Calculated properties

Compound & Space group & System & Functional & Density of states N(E) averaged over approximately E$_{F}$ ± 0.4 eV [states/eV per atom] \\
\hline
Ba$_{2}$PtGa & R3m, #160 & neutral vacancy on the Pt sublattice (VPt), 28-atom host supercell & HSE06 & 0.781 \\
CaPt$_{3}$PdB & P6/mmm, #191 & In at the Pd position (InPd), 1 out of 6 & r2SCAN & 0.351 \\